First-principles data

Crystal	Space group	System	Method	Remark	Result	observed
fct iron platinum	-	dilute P dopant	r2SCAN	it replaces Fe	enthalpy of solution at saturation 1.14 eV; misfit volume ΔV 0.9 Å³ per solute atom	-
AlGaZnTe4	I-4	(110) slab, terminated by a half layer of GaTe2, with Te beneath, from the bulk band edges	r2SCAN+rVV10	-	electron affinity 4.36 eV	-
SnCdCu2Te4	I-42m	point defect Cr(Sn)	r2SCAN+rVV10 with HSE06 band edges	-	unpaired-spin count for q = 0 2; unpaired-spin count for q = -1 3	-
BiGaBa2P	P21/m	(100) slab, P-terminated, with Ba beneath	r2SCAN+rVV10	-	vertical relaxation of surface phosphorus (negative towards the centre of the slab) 0.12 Å	-
RuP3O9	P-1	(01-1) slab, O-terminated, with P beneath, from the bulk band edges	HSE06	-	electron affinity 6.13 eV	-
PdAuBi2	P-3m1	(10-11) surface, ending in half a plane of Pd over Bi	r2SCAN	-	mean in-plane tensile surface stress 0.3 N/m	-
ZnGeAsP	Cc	(001) slab, terminated by a half layer of AsP, with ZnGe beneath, from the bulk band edges	r2SCAN	-	E_vac − E_VBM 5.29 eV	-
aluminum nitride (AlN)	-	diffusion of aluminum-site silicon via aluminum vacancies, charge state -2	r2SCAN	this method missed its lab check	migration energy within the (0 0 1) plane 3.32 eV	-
Al8SbAs7	F-43m	point defect V(Al), site 16e at 0.13 0.13 0.13	r2SCAN with HSE06 band edges	further charges may be stable	unpaired-spin count for q = +3 0.00; unpaired-spin count for q = +1 0.00; unpaired-spin count for q = -2 1	-
Au2CsF7	C2/c	point defect V(F), site 8f at 0.13 0.03 0.05	r2SCAN with HSE06 band edges	-	unpaired-spin count for q = +1 0.00; unpaired-spin count for q = 0 1; unpaired-spin count for q = -1 0.00	-
alpha-potassium bifluoride	I4/mcm	point defect Pm(K)	HSE06	4f levels left out	E(0/2+) - E_VBM 7.41 eV; E_CBM - E(0/2+) 1.98 eV	-
zinc hexafluorostannate (ZnSnF6)	R-3	point defect V(Zn), in the growth that favours it most	r2SCAN with HSE06 band edges	-	E_form (EF at midgap) 2.01 eV	-
CHKN2	P212121	(010) surface, ending in H over H and CN2	r2SCAN+rVV10	-	mean in-plane tensile surface stress 0.3 N/m	-
trilithium heptaphosphide (Li3P7)	P212121	point defect C(P), site 4a at 0.03 0.93 0.23	r2SCAN with HSE06 band edges	-	unpaired-spin count for q = +1 0.00; unpaired-spin count for q = 0 1; unpaired-spin count for q = -1 0.00	-
ThK2SeS2	C2/m	point defect N(Se)	r2SCAN+rVV10 with HSE06 band edges	further charges may be stable	E(+/2+) - E_VBM 0.46 eV; E_CBM - E(+/2+) 3.20 eV; E(-/+) - E_VBM 1.14 eV; E_CBM - E(-/+) 2.53 eV	-
K3CO3F	R-3c	point defect V(F)	HSE06	-	E(0/+) - E_VBM 3.83 eV; E_CBM - E(0/+) 2.04 eV; E(-/0) - E_VBM 5.81 eV; E_CBM - E(-/0) 0.06 eV	-
magnesium oxide (MgO)	-	small electron polaron	r2SCAN	no self-trapped carrier was found	self-trapping energy 0.00 eV	-
bulk 2H-molybdenum disulfide	-	boron interstitial migration, charge state +1	r2SCAN	-	migration barrier within the (0 0 1) plane 0.49 eV; migration barrier ΔEm in all three dimensions (upper limit) 0.83 eV	-
VO2	Pbca	(010) surface, ending in O over V	r2SCAN	-	work function φ 5.66 eV	VO2 (P21/c): work function 4.81 eV
HgSb2Se2Cl2	C2/m	-	r2SCAN+rVV10	-	exfoliation energy normalised by in-plane area 25.2 meV/Å²; exfoliation energy E_exf 122 meV/atom; ionisation energy I of the free-standing layer 6.57 eV	-
GdCOB (Ca4GdO(BO3)3)	Cm	neutral point defect V(Ca), site 4b at 0.12 0.32 0.33, Ca-rich	r2SCAN	-	E_f (unrelaxed) 10.70 eV; change in net magnetic moment 0.0 μ_B	-
Y2B3C2	Cmmm	(001) slab, terminated by a half layer of Y, with B3C2 beneath	r2SCAN	-	mean in-plane tensile surface stress 2.0 N/m	-
Ag3YP2S8	C2/c	(001) slab, S-terminated, with 2 S, P and S beneath	r2SCAN	-	vertical relaxation of surface sulfur (negative towards the centre of the slab) -0.48 Å	-
orthorhombic perovskite barium titanate	-	(100) slab, terminated by a half layer of BaO, with TiO2 beneath	r2SCAN	-	specific surface energy 1.24 J/m2	-
Pd3Sr2Ge	R-3m	(10-11) slab, Pd-terminated, with Sr beneath and, on the other side, Sr-terminated, with Pd2Ge beneath	r2SCAN	-	γ_avg 0.80 J/m2; directionally averaged mean tensile surface stress f 2.2 N/m	-
GaFeMn	I4mm	(110) slab, GaFeMn-terminated, with GaFeMn beneath	r2SCAN	-	on-site magnetic moment μ of the outermost Mn atoms 3.87 μ_B; on-site magnetic moment μ of the outermost Fe atoms 2.83 μ_B	-
Sb3O4F	P21/c	point defect V(O), site 4e at 0.38 0.17 0.53	r2SCAN with HSE06 band edges	further charges may be stable	E(0/2+) - E_VBM 1.79 eV; E_CBM - E(0/2+) 2.19 eV; E(2-/0) - E_VBM 3.09 eV; E_CBM - E(2-/0) 0.90 eV	-
baddeleyite-type hafnium oxide	-	La(Hf)–Sn(Hf) complex	HSE06	-	binding energy of the complex for (La(Hf)-Sn(Hf)) (q = 0) from La(Hf) (q = 0) + Sn(Hf) (q = 0) (positive if bound) 0.44 eV; binding energy of the complex for (La(Hf)-Sn(Hf)) (q = -1) from La(Hf) (q = -1) + Sn(Hf) (q = 0) (positive if bound) 0.21 eV; binding energy of the complex for (La(Hf)-Sn(Hf)) (q = -3) from La(Hf) (q = -1) + Sn(Hf) (q = -2) (positive if bound) -0.14 eV	-
CrB-type NiZr	-	(001) slab, NiZr-terminated, with NiZr beneath	r2SCAN	-	mean in-plane tensile surface stress 1.8 N/m	-
BiAl2Sb	I-42d	point defect O(Bi)	r2SCAN+rVV10 with HSE06 band edges	-	zero-phonon line (ZPL) for electron capture at q = +1 0.75 eV; E_rel (e⁻ capture at q = +1) 0.29 eV; mean phonon energy ħω for electron capture at q = +1 17 meV; lower bound on the Huang–Rhys factor S for electron capture in charge state +1 17.2; classical barrier for nonradiative electron capture in the +1 charge state 0.18 eV; luminescence peak if a centre of charge +1 captures an electron radiatively 0.45 eV	-
scandium(III) sulfide (Sc2S3)	R-3	(0001) slab, terminated by a half layer of Sc, with 3 S beneath	r2SCAN	-	lowest empty surface level below the bottom of the conduction band 0.13 eV; mean in-plane tensile surface stress -0.4 N/m	-
ilmenite-type lithium niobate	-	point defect V(O), in the growth that favours it most	r2SCAN with HSE06 band edges	further charges may be stable	defect formation energy at the valence band maximum (q = +2) -5.50 eV; defect formation energy at the valence band maximum (q = +1) -1.69 eV; defect formation energy at the valence band maximum (q = 0) 2.25 eV	-